Simulation summary

We ran DFT (PBEsol) on Sn3BiSbSe6 [P312] (remark: doubtful: the cell and its end members may not have kept one structure) and found that its mixing enthalpy with respect to P-31m Sn3Sb2Se6 and P-31m Sn3Bi2Se6 is 1.015 meV/atom.